low-density a-InGaZnO4 model with ρ = 5.24 g·cm⁻³, O atom (bonded to 3 In and 1 Ga; 3.86 Å from the defect) at interstitial H (charge +1; as a hydroxyl; nearest metals Zn at 2.5 Å, Zn at 2.5 Å, In at 2.8 Å, In at 2.8 Å and Ga at 2.9 Å) by r2SCAN meta-GGA (remark: not checked against measurements; a learned potential made the glass; includes a lasting rearrangement of the glass; without the cell's charged background, about 0.2 eV higher per unit of positive charge; with the core hole its sign may differ) → initial-state chemical shift of the O 1s binding energy from its mean in the defect-free film 0.29 eV, O 1s BE shift (initial state only, same atom, defective minus pristine) 0.32 eV